Computed values

Formula  Space group  System  Theory  Remark  Result
H2 adsorbed on Sc/Si-terminated ScSi(010) (axes c < a < b)  -  -  optB88-vdW//rev-vdW-DF2  the same calculation in rev-vdW-DF2 missed its lab check on binding energies  harmonic free energy of adsorption at 10 Pa (200 °C) 0.66 eV; harmonic free energy of adsorption at 10 Pa (300 °C) 0.84 eV; harmonic free energy of adsorption at 10 Pa (400 °C) 1.01 eV
beta-Ga2O3  -  substitutional arsenic on the oxygen site (AsO), O site in a shell of 4 Ga, mean radius 2.01 Å, charge states +4 and +3 with net moments of 1 μB and 0 μB respectively  DD-r2SCAN  it has rearranged away from the named sites; one charge is never the lowest (negative U); an unsure charge correction; one vibration describes it poorly; such barriers missed their lab check, and real ones can be far lower  classical capture barrier from the configuration-coordinate curves (electron capture at charge +4) 1.05 eV; Marcus capture barrier (electron capture at charge +4) 0.30 eV
Ru  P63/mmc, hexagonal  oxygen interstitial (O_i), H2O and H2 partial pressures of 1 bar each, compound formation neglected  r2SCAN+rVV10 on rescaled r2SCAN geometries  the same calculation in r2SCAN missed its lab check on heats of solution  log10 of the solubility in O atoms per host atom (100 °C) -48.8; log10 of the solubility in O atoms per host atom (400 °C) -28.0; log10 of the solubility in O atoms per host atom (800 °C) -18.3
substrate-free ZrO2 film with a thickness of 6 cation layers, cut parallel to the (001) plane of the polar Pca21 crystal  -  polar axis along c, N substituted for O on the positive face and F for O on the negative face, 1 of each per 27 Å² cell  r2SCAN+rVV10  the same calculation in HSE06 missed its lab check; the k-mesh can miss a band edge  ionisation energy (from the bulk band edge, polarization's positive face) 8.12 eV; ionisation energy (from the bulk band edge, polarization's negative face) 7.61 eV
wurtzite Al0.83Sc0.17N with 8.33% Lu on the cation sublattice  -  cell and ions relaxed to zero stress, one Al36Sc8Lu4N48 SQS cell, single ferroelectric domain  DFT (PBEsol)  not checked against measurements  elastic constant C11 302 GPa; elastic constant C12 145 GPa; elastic constant C13 126 GPa; elastic constant C33 226 GPa; elastic constant C44 96 GPa
3C-SiC  F-43m  vacancy of C next to a vacancy of Si, 3C polytype, charge +1, spin 3/2, about C3v symmetry, nucleus: Si with 4 C at 1.88 to 1.89 Å, 4.61 Å from the atom with the most spin, mean of 3 alike  DD-PBE0 on HSE06 geometries  a state with opposed spins is lower; not HSE06's ground state  net spin on the atom (in its Voronoi cell) 0.007 electrons
PhSH adsorbed on dried amorphous SiO2, with strained, exposed Si and 1.4 free OH per nm²  -  non-dissociative adsorption, θ = 0.69 nm⁻²  ωB97M-V//r2SCAN+rVV10  the same calculation in r2SCAN+rVV10 missed its lab check; one small patch, and a learned potential made the glass; the surface is metastable, as it has a lower form  adsorption energy (negative if bound) -1.13 eV
CH3CH2CH2CH3 on Si-terminated Mo3Si(110)  -  -  optB88-vdW//rev-vdW-DF2  the same calculation in rev-vdW-DF2 missed its lab check  adsorption energy (negative if bound) -0.50 eV; formation energy (against CH4(g) and H2(g)) 1.46 eV
AbA BcB AbA polytype of 3-layer WSe2  -  stacking order: bottom → top, anions: uppercase, doping: symmetric dual gate, carrier temperature: 300 K, geometry: fixed  rev-vdW-DF2  not checked against measurements; rough if the carriers fill a light pocket  Fermi level minus the valence band maximum with 3×10¹³ holes per cm² -67 meV; Fermi level minus the valence band maximum with 1×10¹³ holes per cm² -10 meV; Fermi level minus the valence band maximum with 0.3×10¹³ holes per cm² 30 meV; Fermi level minus the conduction band minimum with 0.3×10¹³ electrons per cm² -67 meV; Fermi level minus the conduction band minimum with 1×10¹³ electrons per cm² -34 meV; Fermi level minus the conduction band minimum with 3×10¹³ electrons per cm² 1 meV
bare (010) surface of NiSi (space group Pnma, b < a and b < c)  -  surface Si atom (bonded to 4 Ni and Si, and to N of the adsorbate; level with the adsorbate-free surface's top heavy atom) beside reacted trisilylamine (split into H7NSi3 (on Ni and Si), H (on Si) and H (on Ni)), coverage = 0.89/nm2  r2SCAN ΔSCF on r2SCAN+rVV10 geometries  its lab check passed, but had no case like this; the thin slab distorts; the surface is metastable, as it has a lower form; other products may be lower  core-level Si 2p3/2 binding energy (from the Fermi level, calibrated to one measured line) 99.82 eV; core-level Si 2p3/2 binding-energy shift (relative to the substrate's own line) 0.25 eV; initial-state part of the Si 2p3/2 shift (relative to the substrate's own line) 0.15 eV; final-state (screening) part of the Si 2p3/2 shift (relative to the substrate's own line) 0.10 eV
the reaction Rh(C2H4)2* → Rh(C2H4)* + C2H4* on Si-terminated MnP-type RhSi(011) (axes b < a < c)  -  -  harmonic transition-state theory on rev-vdW-DF2  this method missed its lab check on barriers  log10 of the forward rate constant in s⁻¹ (200 °C) 4.4; log10 of the forward rate constant in s⁻¹ (300 °C) 6.0; log10 of the forward rate constant in s⁻¹ (400 °C) 7.2; log10 of the backward rate constant in s⁻¹ (300 °C, per site at unit coverages) 6.1
third transition state in the aqueous cleavage of the Si-O bond of Si(OH)2F-OSi(OH)3 (a cluster model of SiO2) by HF with H3PO4  -  3 further explicit waters, etchant at 1 mol/L, its parts already together, associative path; at this point: Si-O breaks  ωB97M-V/SMD//B3LYP-D4  -  Si-O Wiberg bond order (bond to the leaving group) 0.22; intrinsic atomic orbital charge on the central Si 2.01 e; intrinsic atomic orbital charge on the leaving O -0.87 e
I substituting for one W atom at a depth of 3.1 Å in Si-terminated tetragonal WSi2(112)  -  -  BEEF-vdW on rescaled rev-vdW-DF2 geometries  the same calculation in rev-vdW-DF2 missed its lab check on pure metals; metastable, as a structure with a displaced host atom lies over 1 eV lower  substitution energy (I taken from gaseous HI minus ½ H2, W returned to solid W) 6.36 eV
gas-phase reaction Ta(NEt)(OiPr)3 → Ta(NEt)(OiPr)2 + OiPr  -  -  a collision-limit estimate on r2SCAN-D4//PBE0-D3(BJ)  not checked against measurements  log10 of an upper bound on the high-pressure rate constant in s⁻¹ (200 °C) -30.4; log10 of an upper bound on the high-pressure rate constant in s⁻¹ (300 °C) -21.4; log10 of an upper bound on the high-pressure rate constant in s⁻¹ (400 °C) -15.0
clean amorphous Al2O3  -  F atom (bonded to H, and to Al of the surface; donating an H bond to O) of intact adsorbed HF, coverage = 0.90/nm2  PBEsol ΔSCF on r2SCAN+rVV10 geometries  not checked against measurements; one small patch, and a learned potential made the glass; at best metastable, as a reacted form is lower  core-level F 1s binding-energy shift (relative to F bonded to H in gaseous HF) -1.86 eV
gaseous LaCl2⁻  -  singlet, anion of: lanthanum dichloride  PBE0-D3(BJ)//ωB97X-D3(BJ)  -  electronic energy of the triplet relative to the singlet 0.08 eV